clean cobalt (0001) surface, ordered monolayer of the amine C4H11N (R-NH2 → RNH2*, R = butyl), 3.81 molecules/nm², 1 per cell by BEEF-vdW on rev-vdW-DF2 geometries (remark: this kind of calculation missed its lab check; such changes were mostly too negative) => work function difference (coated minus uncoated) -2.49 eV
bare Ru(0001), ordered monolayer of the phosphonic acid C4H11O3P (R-PO(OH)2 → RPO3H* + ½ H2, R = butyl), 3.97 molecules per nm², 1 per cell by r²SCAN+rVV10 on rev-vdW-DF2 geometries (remark: this kind of calculation missed its lab check; such changes were mostly too negative) => work function difference (coated minus uncoated) -2.53 eV
bare Rh(111), ordered monolayer of the phosphonic acid C12H27O3P (R-PO(OH)2 → RPO3H* + ½ H2, R = dodecyl), 4.02 molecules per nm², 1 per cell by r²SCAN+rVV10 on rev-vdW-DF2 geometries (remark: this kind of calculation missed its lab check; such changes were mostly too negative) => work function difference (coated minus uncoated) -1.80 eV
hydroxylated (0001) surface of α-quartz SiO₂ (geminal silanols, 9.7 OH/nm²), ordered monolayer of the silanetriol C4H12O3Si (O-H* + R-Si(OH)3 → O-Si(OH)2R* + H2O, R = butyl), 3.25 molecules/nm², 2 per cell by BEEF-vdW on rev-vdW-DF2 geometries (remark: this kind of calculation missed its lab check; such changes were mostly too negative; the silanes aren't cross-linked; includes a rearrangement of the surface) => work function shift relative to the uncoated surface, from the vacuum potential step in the absence of band bending -0.31 eV
bare Cu(111), ordered monolayer of the carboxylic acid C13H10O2 (R-COOH → RCOO* + ½ H2, R = biphenyl-4-yl), 4.55 molecules per nm², 2 per cell by BEEF-vdW on rev-vdW-DF2 geometries (remark: this kind of calculation missed its lab check; such changes were mostly too negative) => work function difference (coated minus uncoated) -1.24 eV
bare (101) surface of anatase TiO₂, ordered monolayer of the phosphonic acid C12H27O3P (R-PO(OH)2 → RPO3H* + H*, R = dodecyl, H* on a surface anion), 5.17 molecules/nm², 2 per cell by rev-vdW-DF2 (remark: this kind of calculation missed its lab check; such changes were mostly too negative; protons moved, so the layer isn't quite the equation's product) => work function shift relative to the uncoated surface, from the vacuum potential step in the absence of band bending -1.43 eV
pristine (-111) facet of monoclinic-phase HfO₂, ordered monolayer of the sulfonic acid C18H38O3S (R-SO3H → RSO3* + H*, R = octadecyl, H* on a surface anion), 2.29 molecules/nm², 1 per cell by BEEF-vdW on rev-vdW-DF2 geometries (remark: this kind of calculation missed its lab check; such changes were mostly too negative) => work function shift relative to the uncoated surface, from the vacuum potential step in the absence of band bending -1.23 eV
bare Cu₂O(111) surface, ordered monolayer of the amine C12H27N (R-NH2 → RNH2*, R = dodecyl), 3.23 molecules/nm², 1 per cell by BEEF-vdW on rev-vdW-DF2 geometries (remark: this kind of calculation missed its lab check; such changes were mostly too negative; a non-stoichiometric surface may be more stable; includes a rearrangement of the surface) => work function shift relative to the uncoated surface, from the vacuum potential step in the absence of band bending -2.41 eV
clean molybdenum (110) surface, ordered monolayer of the thiol C11H24S (R-SH → RS* + ½ H2, R = undecyl), 3.58 molecules/nm², 1 per cell by optB88-vdW on rev-vdW-DF2 geometries (remark: this kind of calculation missed its lab check; such changes were mostly too negative; noisy by about 0.05 eV) => work function difference (coated minus uncoated) -1.49 eV
clean alpha-Al₂O₃ (0001), ordered monolayer of the thiol C11H25NS (R-SH → RS* + H*, R = 11-aminoundecyl, H* on a surface anion), 3.41 molecules/nm², 2 per cell by rev-vdW-DF2 (remark: this kind of calculation missed its lab check; such changes were mostly too negative) => work function shift relative to the uncoated surface, from the vacuum potential step in the absence of band bending 1.31 eV
bare monoclinic WO3(001), ordered monolayer of the alcohol C8H18O (R-OH → RO* + H*, R = octyl, H* on a surface anion), 3.69 molecules per nm², 2 per cell by BEEF-vdW on rev-vdW-DF2 geometries (remark: this kind of calculation missed its lab check; such changes were mostly too negative; protons moved, so the layer isn't quite the equation's product) => work function shift relative to the uncoated surface, from the vacuum potential step in the absence of band bending -1.81 eV
bare TiN(100) surface, ordered monolayer of the thiol C18H38S (R-SH → RS* + ½ H2, R = octadecyl), 3.2 molecules/nm², 2 per cell by optB88-vdW on rev-vdW-DF2 geometries (remark: this kind of calculation missed its lab check; such changes were mostly too negative; noisy by about 0.05 eV) => work function difference (coated minus uncoated) 0.69 eV
clean tungsten (110) surface, ordered monolayer of the alkyne C12H5F17 (R-C≡CH → RCC* + ½ H2, R = 1H,1H,2H,2H-perfluorodecyl), 2.36 molecules/nm², 1 per cell by BEEF-vdW on rev-vdW-DF2 geometries (remark: this kind of calculation missed its lab check; such changes were mostly too negative) => work function difference (coated minus uncoated) 0.02 eV
clean tantalum (110) surface, ordered monolayer of the thiol C4H10S (R-SH → RS* + ½ H2, R = butyl), 5.21 molecules/nm², 2 per cell by BEEF-vdW on rev-vdW-DF2 geometries (remark: this kind of calculation missed its lab check; such changes were mostly too negative) => work function difference (coated minus uncoated) -2.52 eV
4H-SiC(0001), with one OH on each top Si atom, ordered monolayer of the silanetriol C8H20O3Si (O-H* + R-Si(OH)3 → O-Si(OH)2R* + H2O, R = octyl), 3.49 molecules/nm², 2 per cell by rev-vdW-DF2 (remark: this kind of calculation missed its lab check; on the hexagonally stacked one of this polytype's two terraces; such changes were mostly too negative; the silanes aren't cross-linked) => work function shift relative to the uncoated surface, from the vacuum potential step in the absence of band bending 0.47 eV